DFT results

Formula & Symmetry & Functional & Remark & Electron band mass [mₑ] \\
\hline
SnCs₂GeF₂Br₄ & #6 & r²SCAN+SOC & - & 0.63 \\
beryllium strontium arsenide Be₂SrAs₂ & #164 & GLLB-SC & - & 0.38 \\
lithium gallium sulfide LiGaS₂ & #115 & rSCAN & - & 0.26 \\
BaWS4 & I41/amd & HSE06 & - & 0.64 \\
HgAu₂GeTeSSe₂ & #1 & GGA-PBEsol & doubtful & 0.32 \\
RhSrO₆I & #149 & PBEsol+U & - & 1.11 \\
Ga₃AlC₂O₂ & #42 & r²SCAN & - & 0.23 \\
Ca3Nb2O8 & C2/m & GGA-PBEsol & - & 1.69 \\